Calculations on an ordered monolayer of the alcohol C8H18O (R-OH → RO* + H*, R = octyl, H* on a surface anion) on bare AlN(10-10) (3.24 molecules per nm², 1 per cell) with r2SCAN+rVV10 on rev-vdW-DF2 geometries (remark: this kind of calculation missed its lab check; such changes were mostly too negative) yield a surface-dipole contribution to the work function change on coating (vacuum-level step, no band bending) of 0.14 eV.
With LAK on r2SCAN geometries, we obtain for an O atom (bonded to 3 Ga; 3.99 Å from the defect) at interstitial H (charge -1; as a hydroxyl; nearest metals Ga at 2.4 Å, Ga at 2.6 Å, Ga at 2.7 Å, Ga at 2.7 Å and Ga at 2.8 Å) in amorphous ternary oxide containing indium and gallium in a mole ratio of 1 to 5 (remark: such values missed their lab check; a learned potential made the glass; metals trap two of the electrons, and in HSE06 such forms are almost never as stable as charge +1) an oxygen-17 quadrupolar coupling C_Q of 5.32 MHz.
Calculations on a substitutional Ga dopant paired with a substitutional Au dopant (Ga_Si–Au_Si) in elemental silicon (charge -1, spin 1/2, about Cs symmetry, nucleus: Si with 3 Si at 2.32 to 2.36 Å and 1 Au at 2.36 Å, 4.1 Å from the atom with the most spin) with HSE06 (remark: rough, as it's sensitive to the k-mesh; the isotropic part lacks core polarization) yield a ²⁹Si principal hyperfine coupling constant (smallest in magnitude) of 25.3 MHz, a ²⁹Si A-tensor principal component of second-largest magnitude of 26.1 MHz and a ²⁹Si principal hyperfine coupling constant of largest magnitude of 30.3 MHz.
With r²SCAN, we obtain for interstitial Ta (Ta_i) in gallium aluminum arsenide (Ga7AlAs8) in F-43m (alloy with ordered site occupancies) a QTAIM charge of the Ta atom with the defect in the +2 charge state of 1.10 e, a QTAIM charge of the Ta atom with the defect in the +1 charge state of 0.88 e and a QTAIM charge of the Ta atom with the defect in the 0 charge state of 0.79 e.
Calculations on a Sc-on-Ga substitution paired with a Ca-on-Ga substitution (Sc_Ga–Ca_Ga) in gallium mononitride (charge +1, spin 1, about Cs symmetry, nucleus: Ga with 4 N at 1.92 to 1.96 Å, 1.96 Å from the atom with the most spin, mean of 2 alike) with r2SCAN on HSE06 geometries (remark: the isotropic part lacks core polarization; in a test radical the isotropic part was over 25% off the all-electron value) yield a ⁶⁹Ga isotropic hyperfine coupling of -45.3 MHz and a b(⁶⁹Ga) (axial hf term, A∥ = a + 2b) of 1.19 MHz.
With B3LYP-D4/C-PCM with no outer waters, we obtain for [CeBr(H2O)8]³⁺ dissolved in water (tricapped trigonal prismatic, singlet) a Ce-Br distance of 2.818 Å, a min. Ce–water bond length of 2.435 Å and a Ce–H2O bond length (max) of 2.515 Å.
Calculations on an F atom (bonded to C; one of 2 alike) of intact adsorbed CHF3 on bare monoclinic ZrO2(-111) (coverage 0.75 per nm²) with r2SCAN+rVV10 yield a d(F–C) of 1.32 Å and a vertical position with respect to the top non-H surface atom prior to adsorption of 3.0 Å.
With optB88-vdW//rev-vdW-DF2, we obtain for the reaction Pt(CH3)2(CO)2* + H* → Pt(CH3)(CO)2* + CH4* on the Pt(111) surface (remark: this method puts whole depositions too far uphill; a ligand is bound by another atom than usual) a ΔE of reaction with adsorbates at infinite separation of -0.16 eV.
Calculations on the reaction Y-O + NH3 → Y-NH2 + H-O of one molecule with one Y-O bond in amorphous Y2O3 network (at one representative 2.21 Å Y–O bond, attacked Y coordinated by 6 O, leaving O by 4 Y at 94°, 106° and 132° to that bond) with r2SCAN on r2SCAN+rVV10 geometries (remark: barely checked against measurements; a learned potential made the glass; other bonds change too; probably about 0.2 eV too low, to judge by coupled cluster on molecules; the search is unsure in glasses with a metal; the highest of 2 saddles; the attacked bond doesn't fully break; includes a lasting rearrangement of the glass) yield a saddle-point energy (isolated molecule + pristine glass taken as zero) of 2.22 eV.
With r²SCAN, we obtain for H_i near the Al2O3/4H-SiC(0001) interface (0.4 Å into the amorphous Al2O3 from interface 2, the C face, (000-1), of 4H-SiC against Al2O3, bonded to 1 C at charge +1, bonded to 1 C at charge -1, Fermi level at the VBM of 4H-SiC, against H2 molecules) (remark: one site in one model; not checked against measurements) a formation energy for a defect charge of +1 of -0.92 eV.
Calculations on the ligand transfer F* + CH3COCl → Cl* + CH3COF, which hands Cl to a top Ga atom (originally bonded to 3 F and 2 O) on β-Ga2O3(010) slab with a fluorinated surface holding 11.6 F per nm² (1.37 nm² surface cell) with r2SCAN+rVV10 (remark: this method missed its lab check on barriers; a lower path may exist; the barrier may be largely the molecule's release from another site; the saddle covers only part of the step; the surface is metastable, as it has a lower form) yield a ΔE‡ relative to the adsorbed state of 0.29 eV and an energy of the transition state relative to the isolated reactants of -0.91 eV.
Calculations on interstitial Cu paired with a Zr-on-Hf substitution (Cu_i–Zr_Hf) in monoclinic hafnium dioxide (charge 0, spin 1/2, about C1 symmetry, nucleus: O with 1 Cu at 1.95 Å and 3 Hf at 2.11 to 2.17 Å, 4.03 Å from the atom with the most spin) with HSE06 (remark: this charge is never the stable one) yield an isotropic ¹⁷O hyperfine constant A_iso of -24.4 MHz, a ¹⁷O dipolar hyperfine coupling T (A∥ = a_iso + 2T) of -9.21 MHz, a nuclear quadrupole coupling constant of ¹⁷O of -1.95 MHz, a quadrupole asymmetry parameter of 0.59, a spin density integrated over the atom's Voronoi cell of 0.056 electrons and an integrated s spin density inside the atomic PAW sphere of 0.003 electrons.
Calculations on an O atom (bonded to 2 Hf at 2.05 to 2.17 Å and 2 W at 2.08 to 2.34 Å; 2.4 Å from the defect's centre; 1.8 Å into the monoclinic HfO2(010) from the electrode's outer plane) at interstitial H (1.3 Å outside the electrode's outer plane) in a stack of monoclinic HfO2(010) between W(110) electrodes with 5.6 more O per nm² with PBEsol ΔSCF on r2SCAN geometries (remark: atoms' shifts narrowly missed their lab check; one small model of the interface; the oxide's binding energies are probably too high) yield an O 1s core-electron binding energy (CEBE) from the Fermi level, with one-line calibration to experiment of 531.26 eV.
With r²SCAN, we obtain for a self-supporting film (orientation (0001), thickness 0.7 nm) of titanium in P63/mmc (number of atomic layers N = 3) (remark: this method missed its lab check on elements' work functions; magnetic here, unlike the bulk, perhaps spuriously) an electron work function of 4.14 eV.
Calculations on interstitial Ti in MgAl2O4 spinel in Fd-3m with HSE06 (remark: a lower state may be missing; less sure for a partly filled d or f shell; the host's gap may be too narrow; this method missed its lab check) yield a (4+/3+) level relative to the valence band maximum of 2.34 eV, a (4+/3+) level's depth below the conduction band minimum of 4.84 eV, a (3+/2+) level relative to the valence band maximum of 4.19 eV, a (3+/2+) level's depth below the conduction band minimum of 2.99 eV, a (2+/+) level relative to the valence band maximum of 6.22 eV and a (2+/+) level's depth below the conduction band minimum of 0.96 eV.
With r²SCAN, we obtain for an O atom (bonded to 3 Ga; 2.68 Å from the defect) at an O vacancy with one H 3.9 Å away (charge +1; as H on metal; the missing O was bonded to 3 Ga; the metals nearest to the vacant site are Ga at 1.8 Å, Ga at 2.1 Å, Ga at 2.4 Å, Ga at 2.9 Å and Ga at 3.2 Å) in amorphous ternary oxide containing gallium and zinc in a mole ratio of 5 to 1 (remark: such values missed their lab check; a learned potential made the glass) an oxygen-17 quadrupolar coupling C_Q of 5.44 MHz and a η (EFG) of 0.28.
Calculations on the reaction H2* + F* → HF* + H* on Rh(111) precovered with 11.9 F per nm² (1.01 nm² cell) with r2SCAN+rVV10//rev-vdW-DF2 (remark: the same calculation in rev-vdW-DF2 missed its lab check on clean surfaces' barriers; the slab's lower magnetic state isn't used) yield an activation barrier from reactants adsorbed at infinite separation of 0.27 eV.
Calculations on a Ta-on-W substitution paired with a N-on-S substitution (Ta_W–N_S) in 2H-tungsten(IV) sulfide (2H polytype, at the measured lattice, charge 0, atom: W with 1 N at 2.00 Å and 5 S at 2.40 to 2.43 Å, 2.0 Å from the defect) with PBEsol ΔSCF on r2SCAN geometries (remark: such values missed their lab check, which had only other elements) yield a W 4f BE shift vs. pristine crystal of -0.16 eV.
With r2SCAN+rVV10, we obtain for wurtzite GaN co-doped with Ca (25% of cation sites) and Nb (12.5% of cation sites) (zero external stress, random alloy modelled by one Ga30Ca12Nb6N48 SQS) a density ρ of 4.996 g/cm^3, an effective polar phonon wavenumber perpendicular to c of 456 cm-1 and an effective polar phonon frequency parallel to c of 385 cm-1.
With r2SCAN+rVV10, we obtain for Mg4 supported on 4H-SiC(0001) with one H bonded to every surface Si atom (lowest-energy non-flat-lying structure) a smallest Mg-Mg separation within the cluster of 3.02 Å, a distance to the nearest surface H atom of 3.38 Å, a sum of the Bader charges of the cluster atoms of 0.11 e, a net spin magnetisation of the cluster by Hirshfeld partitioning of 0.0 μB and an E_adh (vs. isolated cluster at its as-adsorbed geometry, positive if bound) of 0.32 eV.
With LAK on r2SCAN geometries, we obtain for an O atom (bonded to 1 In, 1 Ga and 1 Zn at 1.84 to 2.11 Å) in amorphous indium gallium zinc oxide with an atomic ratio of In:Ga:Zn = 2:1:3 (melt-quench model no. 6, without defects) (remark: such values missed their lab check; a learned potential made the glass) an oxygen-17 quadrupolar coupling C_Q of -5.09 MHz.
With r2SCAN+rVV10, we obtain for the etch step HCl(g) → Cl (on 2 La) + H (on 1 OH) (HCl splitting its H-Cl bond, starting over La and O) on hydroxylated hexagonal La2O3(0001), with 10.0 OH per nm² (1.20 nm² surface cell) (remark: not checked against measurements; no saddle was found; the surface has many forms, and lower ones may exist; the surface is metastable, as it has a lower form) an activation energy Ea referenced to the path's starting point of 0.00 eV.
With rev-vdW-DF2, we obtain for the reaction Ni(CH2CHCH2)(Cp)* → Ni(Cp)* + CH2CHCH2* on Ni-terminated δ-Ni2Si(100) (axes b < a < c) precovered with 3.8 Cl per nm² (surface cell area 1.05 nm²) (remark: this method missed its lab check on clean surfaces' barriers; the barrier may be too high, as the path starts above the reactants' lowest state; the layer rearranges into a higher form than its reference, and a lower one may exist; the clean surface's value is doubtful) a change in apparent activation energy relative to the clean surface, both measured from the gas phase of 1.27 eV.
Calculations on the removal of one surface atom as CoCl3(g) on Cl/CoSi2(111) (Si-Co-Si trilayer termination) at 8.2 Cl nm⁻², from the clean surface (1.10 nm² surface cell) with r2SCAN+rVV10 (remark: not checked against measurements; an upper bound) yield an E_rem, lowest value among the sites found, any ligands sourced from the surface of 7.15 eV.
Calculations on the Cu_Ir + N_i defect complex in iridium in Fm-3m (4.25 Å pair in a 108-site cell, 1 host atom common to both first shells, N–Ir coordination number 4) with RPBE on rescaled r2SCAN geometries (remark: not checked against measurements) yield a binding energy Eb (positive values indicate an attractive interaction) of 0.049 eV.
With r2SCAN+rVV10, we obtain for a free-standing (001) slab of polar orthorhombic (Pca21) Hf0.5Zr0.5O2 with 6 cation layers (polarization parallel to c, Hf and Zr on alternate planes, 1×2 cell, 2 × (OH⁻ added at the polarization's positive face, H⁺ added at its negative face), 1 Ca substituting Hf and 1 O vacancy per 53 Å² cell, dopants in the outermost cation layer at the polarization's negative face) (remark: not checked against measurements) a mean change on doping in the bond vectors of cation layer 1, counted from the polarization's positive face of 0.00 Å, a mean change on doping in the bond vectors of cation layer 2, counted from the polarization's positive face of 0.01 Å, a mean change on doping in the bond vectors of cation layer 3, counted from the polarization's positive face of 0.02 Å, a mean change on doping in the bond vectors of cation layer 4, counted from the polarization's positive face of 0.06 Å, a mean change on doping in the bond vectors of cation layer 5, counted from the polarization's positive face of 0.27 Å and a mean change on doping in the bond vectors of cation layer 6, counted from the polarization's positive face of 0.64 Å.
Calculations on the gas-phase dissociative electron attachment e⁻ + GaCl2(iPr-amd) → GaCl(iPr-amd) + Cl⁻ (iPr-amd: N,N'-diisopropylacetamidinato) with B2GP-PLYP-D3(BJ)//ωB97X-D3(BJ) (remark: not checked against measurements) yield a thermochemical threshold Eth(0 K) of 1.06 eV.
Calculations on a self-supporting film (orientation (111), thickness 0.46 nm) of aluminium in Fm-3m (number of atomic layers N = 2) with r²SCAN yield a density of states at the Fermi level of 0.582 states/(eV atom).
With harmonic transition-state theory on optB88-vdW//rev-vdW-DF2, we obtain for (CH3)3CNH2* → CH3C(CH2)(CH3)NH2* + H* on Ru(0001) precovered with 7.9 NH/nm² (surface cell area 1.02 nm²) (remark: the same calculation in rev-vdW-DF2 missed its lab check on clean surfaces' barriers; any barrier to entering the layer is left out; may be too fast, as any rise to the separated fragments isn't counted) a log10 of the reactive sticking probability at 300 °C, assuming no blocking by the layer of -5.5.
With HSE06, we obtain for the adjacent Nb_Mo–Cl_S complex in free-standing monolayer 2H-MoS2 (remark: such sites, shapes and spins missed their lab check) a net spin polarization N_↑ − N_↓ in the +1 charge state of 1 μB, a minimum Nb–S distance for defect charge +1 of 2.41 Å, a net Bader charge of Nb in the +1 charge state of 1.73 e, a minimum Cl–Mo distance for defect charge +1 of 2.46 Å, a net Bader charge of Cl in the +1 charge state of -0.54 e and a net spin polarization N_↑ − N_↓ in the 0 charge state of 0.0 μB.
With CCSD(T)//ωB97X-D3(BJ), we obtain for the insertion RuOF4(g) + SiF2(g) → RuO(SiF3)F3(g) (remark: the same calculation in ωB97M-V missed its lab check on transition metals' reaction enthalpies; a species has a lower, rearranged form) a ΔHr(T = 298 K) of -366.2 kJ/mol.
With PBE0-D3(BJ) on r2SCAN+rVV10 geometries, we obtain for the reaction Al-O + H2 → Al-H + H-O of one molecule with one Al-O bond in amorphous LaAlO3 network (at one typical 1.81 Å bond of the attacked AlO5 unit, leaving O shared by 2 Al and 1 La, its other bonds at 114° and 125° to this one) (remark: barely checked against measurements; a learned potential made the glass; other bonds change too; probably about 0.2 eV too low, to judge by coupled cluster on molecules; the search is unsure in glasses with a metal; includes the molecule's move from another atom, where it may react more easily; the attacked bond doesn't fully break) a ΔE‡ relative to the molecule's lowest minimum beside the bond of 1.40 eV.